Calculated properties

[LAK + Boltzmann transport with a constant mean free path] orthorhombic Lu3Ir2Ge3 (Cmcm, No. 63), structure optimized with r2SCAN, axes chosen so that c > b > a (remark: not checked against measurements): transverse orbital magnetoresistance Δρ/ρ at Bλ = 100 T nm (averaged over three axes) = 1.4 %, transverse orbital magnetoresistance Δρ/ρ at Bλ = 1000 T nm (averaged over three axes) = 39 %, orbital LMR at B × MFP = 100 T nm (mean of three axes) = 0.53 %, orbital LMR at B × MFP = 1000 T nm (mean of three axes) = 9.0 %
[HSE06 on r2SCAN geometries] amorphous mixed oxide of indium, gallium and zinc in the atomic proportions 2:1:1, O atom (bonded to 3 In and 1 Zn; 3.74 Å from the defect) at interstitial H (charge -1; as a hydroxyl; nearest metals Ga at 2.3 Å, Ga at 2.4 Å, Zn at 2.6 Å, Zn at 2.6 Å and Zn at 2.6 Å) (remark: such values missed their lab check; a learned potential made the glass; it may ionize in a larger cell; metals trap two of the electrons, and in HSE06 such forms are almost never as stable as charge +1): ¹⁷O quadrupole coupling C_Q (eQV_zz/h) = 2.95 MHz